C vacancy near the interface of a SiO2 layer on 4H-SiC(1-100), 3.7 Å into the 4H-SiC from interface 1, at a site bonded to 4 Si by hybrid DFT (HSE06) (remark: one site in one model; this method missed its lab check) => transition level above valence band of 4H-SiC (+2/+1) 1.32 eV, transition level below conduction band of 4H-SiC (+2/+1) 1.81 eV, transition level above valence band of amorphous SiO2 (+2/+1) 3.48 eV, transition level below conduction band of amorphous SiO2 (+2/+1) 3.99 eV, transition level above valence band of 4H-SiC (+1/0) 1.61 eV, transition level below conduction band of 4H-SiC (+1/0) 1.53 eV